Computed values

| compound | system | method | remark | ¹⁷O quadrupolar coupling constant C_Q [MHz] | ηQ |
|---|---|---|---|---|---|
| amorphous InGaZnO₄ (a-InGaZnO₄) | O atom (bonded to 2 In, 1 Ga and 1 Zn; 3.63 Å from the defect) at an O vacancy (charge +2; the missing O was bonded to 3 In and 1 Zn; nearest metals In at 2.2 Å, In at 2.4 Å, Zn at 2.5 Å, In at 2.5 Å and Zn at 3.1 Å) | r2SCAN | such values missed their lab check; a learned potential made the glass | -2.91 | 0.84 |